Q: What does OFR2 give for Nb(Co) in cubic Laves phase TaCo2 (1/16 substitution) (remark: doubtful: it includes the strain energy of another functional's geometry)?
A: The energy of substitution is 0.76 eV.

Task: estimate the PET-MAD-S 1.6 (machine-learned potential) result for In(Al) in CuGa4Al [I4/mcm] (1/4 substitution).
Answer: energy of substitution 0.48 eV

Task: estimate the PET-OMat-S (machine-learned potential) result for Zr(Nb) in NbSi2 [P3_112] (1/9 substitution).
Answer: energy of substitution 0.15 eV

Q: What does PBEsol give for Ni(Au) (site 2 of 3) in Sr2Au4CuSi3 [P-4m2] (1/12 substitution) (remark: doubtful: it relaxed to a cell whose proportions differ from the given one's by over 8%)?
A: The energy of substitution is 0.03 eV.

Q: What does r2SCAN+rVV10 give for Ga substituting for B (site 3 of 4) in FeCo2NiB4 [Pm] (1 in 16)?
A: The energy of substitution is 2.82 eV.

Task: estimate the TM result for Cl(Br) in PdSe6Br2 [P-1] (1/6 substitution) (remark: doubtful: it includes the strain energy of another functional's geometry).
Answer: energy of substitution -0.09 eV

Q: What does PBEsol give for Si(Ga) in AgCu2GaS4 [I-42m] (1/4 substitution)?
A: The energy of substitution is -0.40 eV.

Q: What does LDA give for C substituting for O in reidite (ZrSiO4) [I41/a] (1 in 16) (remark: doubtful: it includes the strain energy of another functional's geometry)?
A: The energy of substitution is 9.50 eV.

Q: What does PBEsol give for Zr(Lu) (site 2 of 3) in YLuO3 [Cm] (1/6 substitution)?
A: The energy of substitution is 1.88 eV.

Q: What does r²SCAN give for Mn(Te) (4-fold site) in Ga2Te5 [I4/m] (1/20 substitution)?
A: The energy of substitution is -0.45 eV.

Task: estimate the LDA result for I(S) (4-fold site) in Mo3S4 [R-3] (1/16 substitution) (remark: doubtful: it includes the strain energy of another functional's geometry).
Answer: energy of substitution 1.20 eV

Task: estimate the SevenNet-0 (machine-learned potential) result for Se(As) (site 6 of 6) in Ga8PAs6Sb [Pm] (1/12 substitution).
Answer: energy of substitution -0.40 eV

Task: estimate the HSE06 result for Br substituting for Te (site 1 of 3) in MgHg2Te3 [Cc] (1 in 18) (remark: doubtful: it includes the strain energy of another functional's geometry).
Answer: energy of substitution 0.22 eV

Task: estimate the PET-MAD-S 1.6 (machine-learned potential) result for Zr(Hf) (next to 10 Hf and 2 In) in Hf5In [P-62m] (1/30 substitution).
Answer: energy of substitution -0.03 eV

Q: What does HSE06 give for Al(Ga) in Ti3Ga2O [P4_132] (1/8 substitution)?
A: The energy of substitution is 0.04 eV.

Q: What does r²SCAN give for Fe(In) (9-fold site) in La5In3O [Fmmm] (1/12 substitution)?
A: The energy of substitution is 3.04 eV.

Q: What does HSE06 give for Bi(Ge) in PdGeS3 [C2/m] (1/6 substitution) (remark: doubtful: it includes the strain energy of another functional's geometry)?
A: The energy of substitution is 2.02 eV.

Task: estimate the HSE06 result for Ga(Cd) in MgCdSi2P4 [I-4] (1/4 substitution) (remark: doubtful: it includes the strain energy of another functional's geometry).
Answer: energy of substitution 0.83 eV

Task: estimate the SevenNet-0 (machine-learned potential) result for Bi(Te) in K2HgTe2 [Ibam] (1/12 substitution).
Answer: energy of substitution 1.32 eV

Task: estimate the LDA result for Se substituting for Br in ScIBr [P21/m] (1 in 8) (remark: doubtful: it includes the strain energy of another functional's geometry).
Answer: energy of substitution 0.12 eV

Q: What does r²SCAN give for C(N) (site 8 of 8) in Ta2W5MoN8 [P1] (1/16 substitution)?
A: The energy of substitution is -0.17 eV.

Q: What does r²SCAN give for Fe substituting for Ni (4-fold site) in Ca2Ni3ZnSi4 [C222] (1 in 9)?
A: The energy of substitution is 0.72 eV.

Q: What does r²SCAN give for a vanadium-for-tin substitution in Ag2FeSnSe4 [Pmn2_1] (1/4 substitution)?
A: The energy of substitution is -0.53 eV.

Q: What does HSE06 give for Li(V) in scheelite-type YVO4 [I4_1/a] (1/8 substitution)?
A: The energy of substitution is 10.50 eV.

Task: estimate the OFR2 result for Al(Ga) in Sc4Ru2GaSn [R-3m] (1/4 substitution) (remark: doubtful: it includes the strain energy of another functional's geometry).
Answer: energy of substitution 0.25 eV

Q: What does PBEsol give for Ru(Si) in orthorhombic SiSe2 [Ibam] (1/12 substitution) (remark: doubtful: it includes the strain energy of another functional's geometry)?
A: The energy of substitution is 2.37 eV.

Q: What does MS-PBEl give for Hg(Ga) in Li8Rh4AlGa3 [P-43m] (1/6 substitution) (remark: doubtful: it includes the strain energy of another functional's geometry)?
A: The energy of substitution is 0.90 eV.

Q: What does N12 give for Mo(Zr) (site 2 of 2) in Hf4Zr3N8 [C2/m] (1/6 substitution) (remark: doubtful: it includes the strain energy of another functional's geometry)?
A: The energy of substitution is 3.16 eV.

Task: estimate the SevenNet-0 (machine-learned potential) result for Si(Ga) in YPt4GaAl2 [R-3m] (1/4 substitution).
Answer: energy of substitution -0.17 eV

Task: estimate the PET-OMat-S (machine-learned potential) result for Co(Nb) in Nb3Se4 [P6_3/m] (1/12 substitution).
Answer: energy of substitution 1.84 eV

Task: estimate the MACE-MPA-0+D3(BJ) (machine-learned potential) result for Sc(Y) in La5Y3Sb8 [R-3m] (1/6 substitution).
Answer: energy of substitution 0.70 eV

Task: estimate the PBEsol result for Zn(Al) (site 2 of 4) in BaCa3Al8 [Cm] (1/24 substitution).
Answer: energy of substitution 0.16 eV